DFT results

Task: estimate the DFT (r2SCAN) result for ScGaNb$_2$O$_8$ (P2) (superlattice, 1/1 stacking).
Answer: calculated band gap 3.51 eV

Task: estimate the DFT (r2SCAN) result for HgRu$_2$P (Cmcm).
Answer: volume 15.6 Å³ per atom

Q: What does BLYP give for FeCo2Ni2 (P4/m) (1 + 1 superlattice)?
A: The net magnetic moment is 1.41 μB per atom.

Q: What does DFT-LDA give for FePd$_2$Cu (P4/mmm)?
A: The calculated band gap is 0.00 eV.

Task: estimate the DFT (PBEsol) result for CdHgMg$_4$S$_2$Te$_3$Se (Cm) (superlattice, 2/2 stacking).
Answer: hole mass (harmonic mean over directions) 0.241 m_e

Q: What does M08-HX give for KInS$_2$ (C2)?
A: The calculated band gap is 4.73 eV.

Task: estimate the r²SCAN+rVV10 result for ordered SnSe$_{0.5}$S$_{0.5}$ (P$\bar{1}$) (superlattice, 2/2 stacking).
Answer: density 5.640 g/cm³, mean distance to the nearest neighbour 2.678 Å, lattice constant a 4.362 Å, lattice constant b 6.071 Å, lattice constant c 8.172 Å and mean distance from S to its 5 nearest neighbours 2.914 Å

Q: What does PET-OMAD-S+D3(BJ) (machine-learned potential) give for SrCaMo2O8 (P-1) (2 + 2 superlattice)?
A: The bulk modulus is 80 GPa.

Task: estimate the PET-OMat-S (machine-learned potential) result for YZrCo$_2$Al (Imm2).
Answer: volume 17.2 Å³ per atom

Q: What does DFT (PBEsol) give for LaNiSiN (P4/nmm)?
A: The density of states within about 0.4 eV of the Fermi level is 0.456 states/eV per atom.

Q: What does DFT-LDA give for Mn$_2$Rh$_2$Co$_2$AlGa (P$\bar{4}$m2) (superlattice, 2/2 stacking)?
A: The density of states within about 0.4 eV of the Fermi level is 0.612 states/eV per atom, the spin polarisation near the Fermi level is 74.82 %, the largest spin moment on one atom is 2.949 μB, the magnetocrystalline anisotropy (positive for an easy axis) is 0.001 meV/atom, the magnetocrystalline anisotropy per volume (positive for an easy axis) is 0.019 MJ/m³ and the orbital moment of the most magnetic element is 0.033 μB.

Task: estimate the DFT (PBEsol) result for TiNi2Pt2 (P2/m) (1 + 1 superlattice).
Answer: density of states within about 0.4 eV of the Fermi level 1.323 states/eV per atom, spin polarisation near the Fermi level -14.53 % and largest spin moment on one atom 0.437 μB